Ag₃Zn₃Au₂La₄ (Fmm2) was studied in rMS-RPBEl, where its mean density of states in a window of roughly ±0.4 eV centred on EF equals 0.733 states/eV per atom.